Computed values

compound  symmetry  functional  remark  energy relative to the P21/m order [meV/atom]
Al₃Ni₂Co  C2/m  revPBE  doubtful: it includes the strain energy of another functional's geometry  9.174
ordered SnS₁.₅Se₀.₅  Pm  PET-OMAD-S+D3(BJ) (machine-learned potential)  -  0.739
PtPdSi2  Pmn21  PET-MAD-S 1.6 (machine-learned potential)  -  -3.474
FeCo  C2/m  TPSS  doubtful: it includes the strain energy of another functional's geometry  -15.52
AlZnEuP₂  Cm  SevenNet-l3i5 (machine-learned potential)  doubtful: it relaxed to a cell whose proportions differ from the given one's by over 8%  6.639